Simulation summary

crystal, space group, case, theory, remark, result
Fe4Pd4Rh, I4/mmm, "neutral Rh-on-Pd antisite defect (Rh_Pd), cell size N_atoms = 27", SOGGA, -, density of states within about 0.4 eV of the Fermi level 1.016 states/eV per atom; spin polarisation near the Fermi level -48.01 %; net spin moment of the cell 43.35 μB; largest spin moment on one atom 3.053 μB
MoO6Rh2, P42/mnm, "(0 0 1) surface, 4.5 Å thick", HISS, doubtful, calculated smallest direct gap 2.313 eV
ordered In0.4Al0.6P0.4As0.6, Imm2, -, PBEsol, -, volume 23.8 Å³ per atom
CaMgO6Ti2, Pmn21, -, PBEsol, doubtful: the cell and its end members may not have kept one structure, energy of mixing from CaTiO3 and MgTiO3 in the Pnma structure 18.95 meV/atom
Sr2CdO3, P-3m1, "(10-10) surface, 15.4 Å film", sX-LDA, "doubtful: the cells may differ in a second way, such as a distortion that only some of them made, so their differences needn't come from the stated change", calculated smallest direct gap 2.243 eV
Rh3Ni2CuAl6, C2/m, "Ru substituting for Rh (site 1 of 2), 1 in 9", PBEsol, -, density of states within about 0.4 eV of the Fermi level 0.442 states/eV per atom
FeNiTi4, Cmmm, -, r²SCAN+rVV10, -, formation energy -0.18 eV per atom
B19 IrW, -, "(1 1 0) surface, 5.9 Å thick", r²SCAN+SOC, -, calculated band gap 0.00 eV
Ba6S5Te, C2/m, -, HSE06, -, calculated widest gap near the Fermi level 2.816 eV; calculated gap between filled and empty levels 2.816 eV
NbW3, P42/mmc, -, EV93, -, density of states within about 0.4 eV of the Fermi level 0.655 states/eV per atom
Au9Mg2, C2/m, "(0 0 1) surface, 6.2 Å thick", HSE06, -, density of states within about 0.2 eV of the Fermi level 0.275 states/eV per atom
Lu6In2S11O, P1, -, r²SCAN, -, mean distance from S to its 4 nearest neighbours 2.675 Å
La2Ag3CuAl4, C222, -, AM05, -, density of states within about 0.4 eV of the Fermi level 0.628 states/eV per atom
LaY3Si4, Cm, -, r²SCAN, -, density of states within about 0.4 eV of the Fermi level 0.573 states/eV per atom; shear modulus (Hill average) 58.33 GPa; Young's modulus (Hill average) 141.5 GPa; Poisson's ratio (Hill average) 0.213; longitudinal speed of sound in a polycrystal 5.825 km/s; transverse speed of sound in a polycrystal 3.519 km/s
Pt2ZnGe2, P-3m1, "(0001) surface, 10.3 Å film", r²SCAN+SOC, -, surface energy 0.53 J/m²
C5Nb2Ti3, C2/m, -, PBEsol, -, density of states within about 0.4 eV of the Fermi level 0.288 states/eV per atom
Ta4C2SiGe, P-6m2, "neutral Ge-on-Si antisite, 32-atom cell, from the pure elements", HSE06, doubtful: it includes the strain energy of another functional's geometry, formation energy 0.15 eV
S5Sb6Se, P1, -, r²SCAN+D3(BJ), doubtful: it includes the strain energy of another functional's geometry, formation energy -0.17 eV per atom
BiMnO4, I41/amd, "(1 1 0) surface, 5.1 Å thick", LDA, -, net magnetic moment 0.33 μB per atom
CaPtRuSi2, I-4m2, "Al dopant on a Si site (Al_Si), 1 of 10 replaced", PBEsol, -, substitution energy 0.64 eV
AlIr4, -, "slab cut parallel to the (100) plane, thickness ≈ 9 Å, indexed as {310} in the underlying cubic cell, Cu substituted for the outermost Ir", HSE12s, -, work function 4.74 eV
Te2Zr, C2/m, -, LDA, -, bulk modulus 73 GPa
Ge2SbSe2Te, Pm, -, r²SCAN, doubtful: it includes the strain energy of another functional's geometry, formation energy -0.07 eV per atom
GaGeIr2La, P4/nmm, "neutral Ga-on-Ge antisite defect (Ga_Ge), cell size N_atoms = 30", PBEsol, -, density of states within about 0.4 eV of the Fermi level 0.565 states/eV per atom